Calculated properties

At the LAK ΔSCF on r2SCAN geometries level, an O atom (neighbours Ga at 1.88 Å (which has 4 O), In at 2.07 Å (5 O), In at 2.12 Å (5 O); 2.76 Å from the defect) at an O vacancy holding one H (charge +1; as H on metal; the missing O was bonded to 2 Ga and 1 Zn; nearest metals Zn at 2.0 Å, Ga at 2.5 Å, Ga at 3.3 Å, In at 3.6 Å and In at 3.7 Å) in amorphous InGaZnO4 of low density (4.75 g/cm³) (remark: not checked against measurements; a learned potential made the glass; includes a lasting rearrangement of the glass; without the cell's charged background, about 0.2 eV higher per unit of positive charge) shows a core-level O 1s binding-energy shift (relative to its element's mean in the defect-free film) of 0.12 eV.